Calculated properties

Task: estimate the HSE result for substitutional Sb on the Mo site (SbMo) in 2H-molybdenum diselenide.
Answer: d_min(Sb–Se), q = 0 2.61 angstrom, distance of the Sb atom from the lattice site, charge 0 0.18 angstrom, d_min(Sb–Se), q = -1 2.61 angstrom, distance of the Sb atom from the lattice site, charge -1 0.23 angstrom, d_min(Sb–Se), q = -2 2.66 angstrom and distance of the Sb atom from the lattice site, charge -2 0.05 angstrom

Q: What does DD-RSH-CAM give for Sb on Cd's site in wurtzite CdSe (P63mc)?
A: The d_min(Sb–Se), q = +3 is 2.50 angstrom, the distance of the Sb atom from the lattice site, charge +3 is 0.02 angstrom, the d_min(Sb–Se), q = +2 is 2.64 angstrom, the distance of the Sb atom from the lattice site, charge +2 is 0.01 angstrom, the d_min(Sb–Se), q = +1 is 2.71 angstrom and the distance of the Sb atom from the lattice site, charge +1 is 0.04 angstrom.